trigonal GeSn₁₀C (#156) by PET-OMat-S (machine-learned potential) → E_form 0.3 eV/atom
monoclinic Ti₄TaWAl₆ (#12) by TM → theoretical E_gap 0.0 eV
trigonal BiSb₃Te₄I₄ (#156) by r²SCAN+D3(BJ) → volumetric mass density 5.962 g cm⁻³, avg. NN distance rNN 3.049 Å, a-axis length 8.579 Å, lattice parameter c 6.957 Å, average nearest-neighbor distance around Bi (CN = 6) 3.138 Å, average nearest-neighbor distance around Sb (CN = 6) 3.105 Å
tetragonal VF₅ (vanadium pentafluoride) (#85), P = 6 GPa by vdW-DF2 (remark: without LO-TO splitting) → highest phonon wavenumber at q = 0 (without LO–TO splitting) 748 cm^-1
orthorhombic Hf₂SeS (#74) by r2SCAN meta-GGA → theoretical E_gap 0.0 eV
trigonal Hg₂Zn₄S₃Se₃ (#156), -2% uniaxial deformation along [0001] by HSE06 hybrid DFT → a-axis length 4.069 Å, lattice parameter c 19.49 Å, volumetric mass density 5.917 g cm⁻³, avg. NN distance rNN 2.403 Å, d_min(Zn–first shell) 2.321 Å, d_max from Zn to its first coordination shell 2.477 Å
orthorhombic HgZnS₂ (#33), +1% biaxial strain parallel to (001) by PET-MAD-S 1.6 (machine-learned potential) (remark: without LO-TO splitting) → highest phonon wavenumber at q = 0 (without LO–TO splitting) 314 cm^-1
cubic CuAl (#221), (001) in-plane biaxial strain of +2.4%, no out-of-plane cell relaxation by BEEF-vdW → density of states N(E) averaged over approximately EF ± 0.2 eV 0.367 states/eV per atom, ⟨vF⟩ 9.342 10⁵ m/s, mean in-plane stress σ∥ (positive = tensile) 3.759 GPa
rhombohedral RaSrSTe (#160), +3% uniaxial deformation along [0001] by r2SCAN meta-GGA → strain-induced change in total energy 4.713 meV/atom, longitudinal stress in uniaxial tension (+) or compression (−) 1.411 GPa
Be2SSe (I-42d) by DFT-LDA → E_form -1.0 eV/atom
MgHg2Zn2S5 (I-4m2) by DFT (PBEsol) (remark: without LO-TO splitting) → highest phonon wavenumber at q = 0 (without LO–TO splitting) 376 cm^-1
tetragonal Mg₂Zn₃S₅ (#119), in the Mg₂Zn₃Se₅ lattice by HSE06 hybrid DFT → theoretical direct band gap 3.027 eV
Ca2SrTi2O7 (I4/mmm) by HSE06+BSE → EB of the lowest-lying direct exciton 0.463 eV, optical gap (lowest bright exciton) 3.289 eV, n_BSE(589 nm) 2.308
tetragonal LaHg₃Al (#107) by r2SCAN meta-GGA → density of states N(E) averaged over approximately EF ± 0.2 eV 0.397 states/eV per atom
tetragonal BeO (beryllia) (#87) by HSE06 hybrid DFT → theoretical E_gap 8.3 eV [lab value: BeO (P63mc): band gap 10.6 eV]
tetragonal ZnHfN₂ (#141) by DFT (PBEsol) → directionally averaged hole effective mass (harmonic mean) 0.560 m_e, Hill shear modulus 98.20 GPa, aggregate Young's modulus Y (VRH) 251.7 GPa, total energy with respect to the P3m1 structure 61.31 meV/atom, Poisson's ratio from the Hill-averaged bulk and shear moduli 0.282, polycrystalline longitudinal sound velocity 5.664 km/s
cubic LaCd₂ (#227) by HSE06 hybrid DFT → volume 26 Å3/atom
tetragonal SrLa₂S₂F₄ (#139), (001) in-plane biaxial strain of +1%, no out-of-plane cell relaxation by GW (G₀W₀@HSE06) → theoretical direct band gap 3.706 eV
Li2LaLuTe4 (P2/m) by DFT (PBEsol) (remark: doubtful) → electron effective mass m* 0.37 m_e
tetragonal YZrSb (#139) by HSE06 hybrid DFT → volume 25 Å3/atom
monoclinic Bi₂Ti₄O₁₁ (bismuth tetratitanate) (#12), -1% uniaxial deformation along [010] by HSE06 hybrid DFT → frequency of the lowest Γ-point optical mode (negative values denote imaginary frequencies) -53.70 cm^-1
orthorhombic Hf₄CN₃ (#47) by optB88-vdW → density of states N(E) averaged over approximately EF ± 0.2 eV 0.296 states/eV per atom
monoclinic SrPb₂SiCl₂ (#12) by HISS → theoretical E_gap 0.0 eV
trigonal Nb₂ZrTiN₄ (#156) by DFT (PBEsol) (remark: without LO-TO splitting) → highest phonon wavenumber at q = 0 (without LO–TO splitting) 671 cm^-1